Q: What does r2SCAN+U give for CaMnTeO6 in P-31c?
A: The VB1–VB2 splitting in the spin channel of the VBM is 0.00 eV.

Task: estimate the r2SCAN+U+rVV10 shifted to the HSE06 gap result for VBr2Cl in Cmcm.
Answer: refractive index at 589 nm for light polarized along a 2.16, refractive index for 589 nm light polarised parallel to the b-axis 2.00 and index of refraction for c-polarized light (589 nm) 2.23

Task: estimate the r²SCAN result for Ca2Pd5Sb2 in P4/mmm.
Answer: ω_p 4.79 eV, square root of the mean-square Fermi velocity 7.46 ×10⁵ m/s, ρλ 16.9 ×10⁻¹⁶ Ω m², minimum plasma frequency 4.69 eV, ħω_p (max) 4.98 eV and product of resistivity and electron mean free path along the most favourable axis 16.3 ×10⁻¹⁶ Ω m²

Q: What does r²SCAN give for Sr3P6O6N8 in P-3?
A: The zz component of the P electric-field-gradient tensor in its principal axis system is 4.48 ×10²¹ V/m², the phosphorus electric field gradient (EFG) asymmetry parameter is 0.17, the zz component of the O electric-field-gradient tensor in its principal axis system is 8.22 ×10²¹ V/m², the oxygen electric field gradient (EFG) asymmetry parameter is 0.12, the magnitude of C_Q(O) is 5.09 MHz and the frequency of the uppermost O NQR line is 1.52 MHz.